According to r2SCAN+rVV10, tetragonal P42/nmc ZrO2 with Ca substituting 3.12% of the cation sites and charge-compensating vacancies on 1.56% of the O sites (fully relaxed, single Zr31CaO63 SQS) has a volume per cation of 33.62 Å3.
According to PBE0-D3(BJ)//ωB97X-D3(BJ), the gas-phase dissociative ionization e⁻ + BMe(OiPr) → B(OiPr)⁺ + CH3 + 2 e⁻ (remark: not checked against measurements) has a thermochemical threshold at 0 K of 11.00 eV.